Computed values

Crystal, Space group, System, Functional, Remark, Result
an O vacancy in amorphous Ga-Zn oxide (Ga:Zn = 5:1), -, mean over sites, r2SCAN meta-GGA, a learned potential made the glass; not checked against measurements, "lowest single-hop barrier (charge +2, the vacancy moves) 0.72 eV"
monoclinic HfO2, P21/c, "Zr on Hf's site, charge -1, spin 1/2, about C1 symmetry, nucleus: Zr with 7 O at 2.11 to 2.30 Å, part of the defect and with the most spin", PBEsol on HSE06 geometries, "hardly checked against measurements for such a metal; the orbital term is left out, and may be large; the isotropic part lacks core polarization", axial ⁹¹Zr hyperfine coupling b (A∥ = a + 2b) -10.4 MHz
a-Si3N4 with 4.3 NH2/nm² and 4.3 NH/nm², -, "reaction [C7H5O2]* + HfCl4 → Cl* + [C7H5O2]HfCl3 at a full inhibitor layer of benzoic acid (bound by PhCOOH + NH2* → C7H5O2* + NH3; 4.3 per nm²), less one molecule per cell,, 1.16 nm² supercell, gas pressure 10 Pa", transition-state theory on rev-vdW-DF2//r2SCAN+rVV10, not checked against measurements; its edge-sharing tetrahedra may be unusually reactive; one patch of a glass that a learned potential made; the slab has a lower form; with estimated vibrations, "log10 of the net rate per site in s⁻¹, ignoring competing reactions (150 °C) -18.8; log10 of the net rate per site in s⁻¹, ignoring competing reactions (250 °C) -15.6; log10 of the net rate per site in s⁻¹, ignoring competing reactions (350 °C) -13.4"
Ru(0001) with one hcp-bound O atom per four top-layer Ru atoms (2×2 periodicity), -, "surface O atom (bonded to 3 Ru, and to Hf of the adsorbate; 0.1 Å above the adsorbate-free surface's top heavy atom) beside intact adsorbed HfF4, surface coverage 0.99 nm⁻²", r2SCAN on r2SCAN+rVV10 geometries, -, "Bader charge of O (ground state) -1.04 e; Bader charge of O (with the core hole, counting its charge) -0.73 e"